With r2SCAN, we obtain for the Pt_Ir defect in IrMoO₆ in P4/mnc (1 in 4) (remark: doubtful: the cell isn't fully relaxed) a near-Fermi-level density of states (DOS, window half-width ≈ 0.4 eV) of 0.417 states/eV per atom. With MS1, we obtain for the Sb_Ge defect in Hg2CuTi-type CoMn₂Ge (1 in 8) (remark: doubtful) a near-Fermi-level density of states (DOS, window half-width ≈ 0.4 eV) of 0.440 states/eV per atom, a spin polarization near EF of 93.93 %, a total spin moment ms of the cell of 25 μB and a maximum spin magnetic moment on a single atom of 3.104 μB. With PBEsol, we obtain for the Si_Ir defect in Ir₃Nb in Pm3̄m (1 in 24) a near-Fermi-level density of states (DOS, window half-width ≈ 0.4 eV) of 0.396 states/eV per atom. With r2SCAN+rVV10, we obtain for MoW₂HfSi₇As in Cmmm (far pair) a near-Fermi-level density of states (DOS, window half-width ≈ 0.4 eV) of 0.253 states/eV per atom. Calculations on La6GeBi2Te3 in C2/m with HISS yield a near-Fermi-level density of states (DOS, window half-width ≈ 0.4 eV) of 0.300 states/eV per atom. Calculations on the Ga_Sb defect (8-fold site) in TiLa₃Sb₅ in P6₃/mcm (1 in 20) with r2SCAN yield a near-Fermi-level density of states (DOS, window half-width ≈ 0.4 eV) of 0.381 states/eV per atom. With LDA, we obtain for the Ir_Pt defect in PtTi₃ in Pm3̄n (1 in 8) a near-Fermi-level density of states (DOS, window half-width ≈ 0.4 eV) of 1.280 states/eV per atom. Calculations on InNaGe in F4̄3m with r2SCAN+SOC yield a near-Fermi-level density of states (DOS, window half-width ≈ 0.4 eV) of 0.063 states/eV per atom. With HSE06, we obtain for InPt₇ in Fm3̄m a near-Fermi-level density of states (DOS, window half-width ≈ 0.4 eV) of 0.918 states/eV per atom. With r2SCAN, we obtain for Al₃AgTi in R3m a near-Fermi-level density of states (DOS, window half-width ≈ 0.4 eV) of 0.529 states/eV per atom. Calculations on the Au_Pt defect (6-fold site) in Ga₄Pt₄La₃ in C2/m (1 in 12) with HISS yield a near-Fermi-level density of states (DOS, window half-width ≈ 0.4 eV) of 0.392 states/eV per atom. Calculations on the neutral v_Nb defect in Mo₇Nb in R3̄m (32-atom cell) with r2SCAN+SOC yield a near-Fermi-level density of states (DOS, window half-width ≈ 0.4 eV) of 0.569 states/eV per atom. Calculations on the neutral Ge_Rh defect in RhYGe in Pnma (24-atom cell) with HSE06 yield a near-Fermi-level density of states (DOS, window half-width ≈ 0.4 eV) of 0.408 states/eV per atom. Calculations on InAlV₁₆ in C2/m with GAM yield a near-Fermi-level density of states (DOS, window half-width ≈ 0.4 eV) of 1.361 states/eV per atom and an energy of mixing ΔE_mix (reference states: V₈Al and V₈In, both in space group I4/mmm) of 4.471 meV/atom. With HSE06, we obtain for AgPd₂Sc in P4/mmm a near-Fermi-level density of states (DOS, window half-width ≈ 0.4 eV) of 0.289 states/eV per atom. With SOGGA, we obtain for RuAlCo₈Ni₆ in I4/mmm a near-Fermi-level density of states (DOS, window half-width ≈ 0.4 eV) of 1.273 states/eV per atom, a spin polarization near EF of -48.15 % and a maximum spin magnetic moment on a single atom of 1.427 μB. Calculations on Y6Co3PdAu2C3 in C2/m with PBEsol yield a near-Fermi-level density of states (DOS, window half-width ≈ 0.4 eV) of 0.477 states/eV per atom and an energy of mixing ΔE_mix (reference states: Y₂CoPdC and Y₂CoAuC, both in space group P4/mmm) of -0.159 meV/atom. Calculations on Cu₆AgPt in P4/mmm with HSE06 yield a near-Fermi-level density of states (DOS, window half-width ≈ 0.4 eV) of 0.180 states/eV per atom. Calculations on Ti2Zn5Sn in Pbam with N12 yield a near-Fermi-level density of states (DOS, window half-width ≈ 0.4 eV) of 0.464 states/eV per atom. With vdW-DF2, we obtain for NbTaTi₁₀ in C2/m a near-Fermi-level density of states (DOS, window half-width ≈ 0.4 eV) of 1.712 states/eV per atom and an energy of mixing ΔE_mix (reference states: Ti₅Ta and Ti₅Nb, both in space group Cmmm) of 0.291 meV/atom. With LDA, we obtain for Ga₂ScLa in P4/mmm a near-Fermi-level density of states (DOS, window half-width ≈ 0.4 eV) of 0.608 states/eV per atom. Calculations on the P_Se defect in La₂AsSe in P4/mmm (1 in 8) with HSEsol yield a near-Fermi-level density of states (DOS, window half-width ≈ 0.4 eV) of 0.286 states/eV per atom. Calculations on Al substituting for Si in Fe2GeSi in P4/mmm (1 in 8) with LDA (remark: doubtful: the average over energy may be far from the value at the Fermi level itself, and can even change the other way) yield a near-Fermi-level density of states (DOS, window half-width ≈ 0.4 eV) of 0.405 states/eV per atom. With MS1, we obtain for the In_Al defect (next to 1 N) in Al₃Ga₂N₃P₂ in R3m (1 in 12) a near-Fermi-level density of states (DOS, window half-width ≈ 0.4 eV) of 0.069 states/eV per atom. Calculations on the Pd_Ti defect in Al₂Ti in I4₁/amd (1 in 8) with BEEF-vdW yield a near-Fermi-level density of states (DOS, window half-width ≈ 0.4 eV) of 0.482 states/eV per atom. Calculations on CuAl2-type Ta2Ni in I4/mcm with rMS-RPBEl yield a near-Fermi-level density of states (DOS, window half-width ≈ 0.4 eV) of 0.902 states/eV per atom. Calculations on the Cd_In defect in InZnAg in P3m1 (1 in 9) with v2-sregTM (remark: doubtful) yield a near-Fermi-level density of states (DOS, window half-width ≈ 0.4 eV) of 0.305 states/eV per atom. With r2SCAN, we obtain for the neutral v_Mn defect in Rh₂MnTi₃ in P4/mmm (24-atom cell) a near-Fermi-level density of states (DOS, window half-width ≈ 0.4 eV) of 0.706 states/eV per atom. Calculations on Sc2Ni12P7 in P-6 with r2SCAN+SOC yield a near-Fermi-level density of states (DOS, window half-width ≈ 0.4 eV) of 0.509 states/eV per atom. Calculations on the Zn_Pt defect in Ag₅Pt₄ in I4/mmm (1 in 12) with r2SCAN+SOC yield a near-Fermi-level density of states (DOS, window half-width ≈ 0.4 eV) of 0.500 states/eV per atom. Calculations on the Ni_Pt defect (6-fold site) in Pt₅Pu in F4̄3m (1 in 20) with PBEsol (remark: not the ground state) yield a near-Fermi-level density of states (DOS, window half-width ≈ 0.4 eV) of 1.757 states/eV per atom, a spin polarization near EF of 61.93 %, a total spin moment ms of the cell of 15.26 μB and a maximum spin magnetic moment on a single atom of 4.573 μB. With HLE17, we obtain for a neutral Al-on-Ni antisite (next to 3 Al, 4 Hf and 4 Ni) in Hf2Ni3CuAl2 in P3m1 (32-atom cell) a near-Fermi-level density of states (DOS, window half-width ≈ 0.4 eV) of 0.615 states/eV per atom.